Simulation summary

* KMgP (No. 129): DFT (PBE) magnetic moment 0.0 μB per atom
* Lu2C (No. 166): r²SCAN+rVV10 magnetic moment 0.1 μB per atom
* Rb2CuP3S9 (Cc): DFT (r2SCAN) magnetic moment 0.0 μB per atom
* RbKSrWO5 (No. 12): DFT (r2SCAN) magnetic moment 0.0 μB per atom
* Ac2SeF4 (No. 160): r²SCANh magnetic moment 0.0 μB per atom
* tripotassium hexafluoronickelate (No. 12): r²SCAN+U (remark: the magnetic order is undecided) magnetic moment 0.1 μB per atom
* VReCl6 (No. 157): r²SCAN+U+rVV10 magnetic moment 0.0 μB per atom
* CsTc3Te3 (No. 71): r²SCAN+rVV10 (remark: the magnetic order is undecided) magnetic moment 0.0 μB per atom
* Ra(IO3)2 (C2/c): DFT (PBE) magnetic moment 0.0 μB per atom
* C3H2N2Cl12 (No. 5): r²SCAN+D4 magnetic moment 0.0 μB per atom
* As2Se2S (Cm): vdW-DF3-opt2 magnetic moment 0.0 μB per atom
* LaAuO2 (No. 63): r²SCAN+rVV10 magnetic moment 0.0 μB per atom
* Cs2TlScF6 (No. 225): DFT (r2SCAN) magnetic moment 0.0 μB per atom
* Lu4Sc2Ru2Al (No. 71): DFT (r2SCAN) magnetic moment 0.0 μB per atom
* Hf2Co2SbAs (P-4m2): DFT (r2SCAN) magnetic moment 0.0 μB per atom
* dipotassium chromate (No. 12): DFT (r2SCAN) magnetic moment 0.0 μB per atom
* AgMnO2 (I-42d): r²SCAN+U magnetic moment 0.0 μB per atom
* Bi2CuMnO6 (No. 1): DFT (r2SCAN) magnetic moment 0.2 μB per atom
* Cs2AgCl3 (No. 62): r²SCAN+rVV10 magnetic moment 0.0 μB per atom
* LiAgF6 (No. 225): DFT (PBE) magnetic moment 0.0 μB per atom
* La2NiIrO6 (P21/c): DFT (r2SCAN) magnetic moment 0.3 μB per atom
* MgSiSe3 (P42/mnm): r²SCAN+rVV10 magnetic moment 0.0 μB per atom
* LuAgS2 (R-3m): DFT (r2SCAN) magnetic moment 0.0 μB per atom
* Mn5Be4Ga3 (No. 123): r²SCAN+rVV10 magnetic moment 0.2 μB per atom
* H2Br3 (P-1): r²SCAN+rVV10 magnetic moment 0.0 μB per atom
* CaCrB2O5 (No. 2): r²SCAN+U+rVV10 magnetic moment 0.0 μB per atom
* Ba2CrNpO6 (No. 225): DFT (PBEsol) magnetic moment 0.0 μB per atom
* Na4Al3Si3O12(O2) (No. 5): DFT (r2SCAN) (remark: the magnetic order is undecided) magnetic moment 0.0 μB per atom
* thallium(III) oxychloride (No. 129): DFT (r2SCAN) magnetic moment 0.0 μB per atom
* (H3O)LiSO4 (No. 146): r²SCAN+rVV10 magnetic moment 0.0 μB per atom
* Co2NbMoO8 (No. 1): DFT (r2SCAN) magnetic moment 0.0 μB per atom
* NaAcSiSe4 (No. 4): r²SCAN+rVV10 magnetic moment 0.0 μB per atom